Simulation summary

Crystal, Case, Method, Remark, ¹⁷O NMR quadrupolar coupling parameter C_Q [MHz], Quadrupole asymmetry parameter η
amorphous InGaZnO_x (In/Ga/Zn molar ratio 1/3/2), "O atom (bonded to 1 In, 1 Ga and 2 Zn; 2.53 Å from the defect) at an O vacancy (charge 0; the missing O was bonded to 1 In and 2 Ga; nearest metals Ga at 1.5 Å, Ga at 1.6 Å, In at 2.7 Å, Zn at 3.3 Å and In at 3.5 Å)", r2SCAN, such values missed their lab check; a learned potential made the glass, 2.40, 0.50